DFT results

[r²SCAN] Co substituting for Al at the Σ7 (321)[-111] symmetric tilt grain boundary in CsCl-type RuAl, most favorable segregation site, 1 solute per 1.00 nm²: distance between the cobalt solute and its closest ruthenium neighbor = 2.39 Å, distance between the cobalt solute and its closest aluminum neighbor = 2.74 Å, Bader partial charge of the Co impurity atom = 0.12 e, atomic magnetic moment of the Co solute, Hirshfeld partitioning = 1.93 μ_B, Co solute Voronoi volume = 12.4 Å3